{"formula": "gaseous InI3", "case": "name: indium triiodide", "xc": "G0W0@ωB97X-D3(BJ)//ωB97X-D3(BJ)", "remark": "not checked against measurements", "EB of occupied level 2 (numbered from the HOMO, degenerate levels grouped) [eV]": 10.0, "EB of occupied level 3 (numbered from the HOMO, degenerate levels grouped) [eV]": 10.1, "EB of occupied level 4 (numbered from the HOMO, degenerate levels grouped) [eV]": 10.7, "EB of occupied level 5 (numbered from the HOMO, degenerate levels grouped) [eV]": 11.4, "EB of occupied level 6 (numbered from the HOMO, degenerate levels grouped) [eV]": 14.1, "EB of occupied level 7 (numbered from the HOMO, degenerate levels grouped) [eV]": 21.0}